Simulation summary

| Crystal | System | Method | Remark | Result |
|---|---|---|---|---|
| an isolated pair of neutral Rb and La atoms | lowest electronic state found, relative to the separate atoms | scalar-relativistic PBE0 | not checked against measurements | interaction potential at an internuclear distance of 1.4 Å 63.09 eV; interaction potential at an internuclear distance of 1.5 Å 44.69 eV; interaction potential at an internuclear distance of 1.6 Å 31.90 eV; interaction potential at an internuclear distance of 1.8 Å 16.51 eV; interaction potential at an internuclear distance of 2 Å 8.396 eV; interaction potential at an internuclear distance of 2.2 Å 4.063 eV |
| isolated neutral Ar–Ba atom pair | lowest potential curve found, separated-atom asymptote set to zero | scalar-relativistic PBE0 | not checked against measurements | interaction potential at an internuclear distance of 0.6 Å 997.1 eV; interaction potential at an internuclear distance of 0.7 Å 606.5 eV; interaction potential at an internuclear distance of 0.8 Å 395.8 eV; interaction potential at an internuclear distance of 0.9 Å 269.7 eV; interaction potential at an internuclear distance of 1 Å 188.5 eV; interaction potential at an internuclear distance of 1.1 Å 132.0 eV |
| isolated neutral Ag–I atom pair | lowest potential curve found, separated-atom asymptote set to zero | scalar-relativistic LDA | not checked against measurements | interaction potential at an internuclear distance of 2.4 Å -3.194 eV |
| an isolated pair of neutral Y and Tc atoms | lowest electronic state found, relative to the separate atoms | scalar-relativistic CCSD(T) | not checked against measurements; less sure, as one determinant describes the pair poorly | interaction potential at an internuclear distance of 0.6 Å 1372.3 eV; interaction potential at an internuclear distance of 1.8 Å 0.097 eV; interaction potential at an internuclear distance of 2 Å -1.745 eV |